First-principles data

| formula | space group | method | result | experimental value |
|---|---|---|---|---|
| Cs2Na2SnSe4 | Ibam | PBE | calculated minimum direct energy gap 1.83 eV | - |
| TlCl₂ | #88 | rev-vdW-DF2 | mass density 4.83 g/cc; E_hull (compound itself excluded from the hull) 3 meV per atom | density = 4.64 g/cm³ (scheelite type) |